{"compound": "YScAu₂Ge₂", "space_group": "P3m1", "method": "rev-vdW-DF2", "D(E) averaged from about 0.2 eV below to about 0.2 eV above EF [states/eV per atom]": 0.337}
{"compound": "CsUHfTe₅", "space_group": "Pmma", "method": "DFT (LDA)", "D(E) averaged from about 0.4 eV below to about 0.4 eV above EF [states/eV per atom]": 1.008, "spin polarization near the Fermi level [%]": 73.13, "largest local magnetic moment (spin contribution) [Bohr magnetons]": 1.787}
{"compound": "Cs₃TeO₃F₃", "space_group": "R3", "system": "substitutional S impurity at the F site, 1 in every 9 substituted", "method": "DFT (r2SCAN)", "energy of substitution [eV]": 4.8}
{"compound": "CuAgBiF₈", "space_group": "Cm", "method": "SCAN+rVV10", "magnetic moment per atom [Bohr magnetons per atom]": 0.1}
{"compound": "ZnInGeAs₃", "space_group": "Cm", "method": "SOGGA", "theoretical band-gap energy [eV]": 0.0}
{"compound": "YAlN2", "space_group": "Pna21", "system": "(010) surface, 7.0 Å film", "method": "DFT (r2SCAN)", "ionization potential (IP) [eV]": 4.1}
{"compound": "SrZn₂F₆", "space_group": "C2/m", "system": "neutral Zn vacancy defect, 36-atom supercell", "method": "DFT (r2SCAN)", "largest local magnetic moment (spin contribution) [Bohr magnetons]": 0.271}
{"compound": "NiSnO₃", "space_group": "R-3", "method": "rigid-ion Morse (force field)", "volume [Å³ per atom]": 11}
{"compound": "Y₂RuIr₃Si₄", "space_group": "C222", "system": "substitutional Sb impurity at the Si site (site 2 of 3), 1 in every 12 substituted", "method": "BEEF-vdW", "D(E) averaged from about 0.4 eV below to about 0.4 eV above EF [states/eV per atom]": 0.472}
{"compound": "Pb₄S₃Se", "space_group": "P2₁/m", "method": "DFT (r2SCAN)", "remark": "doubtful", "conduction-band effective mass [m_0]": 0.17}
{"compound": "WSi5C6", "space_group": "P2", "system": "N substituting for C (next to 3 Si and 1 W), 1 in 12", "method": "BEEF-vdW", "remark": "doubtful: it includes the strain energy of another functional's geometry", "energy of substitution [eV]": -0.3}
{"compound": "PdSeICl", "space_group": "P-1", "method": "hybrid DFT (HSE06)", "theoretical band-gap energy [eV]": 1.4}
{"compound": "WMoS₂Se₂", "space_group": "C2/m", "method": "r²SCAN+D3(BJ)", "hole effective mass mh* harmonically averaged over directions [m_0]": 0.873}
{"compound": "PtPdTe2Se2", "space_group": "Pc", "system": "P substituting for Te (next to 1 Pd, 2 Pt and 1 Se), 1 in 8", "method": "DFT (PBEsol)", "a-axis length [Å]": 6.351, "cell length b [Å]": 6.284, "length of lattice vector c [Å]": 6.294, "average distance from the dopant site to its 4 nearest neighbors [Å]": 2.444, "relative variation of the volume per atom [%]": -2.169}
{"compound": "CaPd₁₂", "space_group": "P6/mmm", "method": "DFT (PBEsol)", "stiffness matrix element C33 [GPa]": 259.1, "stiffness matrix element C44 [GPa]": 34.93, "Poisson's ratio (Voigt–Reuss–Hill average)": 0.375}
{"compound": "MnAlSi", "space_group": "I4mm", "system": "(1 1 0) slab, slab thickness = 10.6 Å", "method": "DFT (r2SCAN)", "remark": "doubtful", "γ_surf [J m⁻²]": 1.7}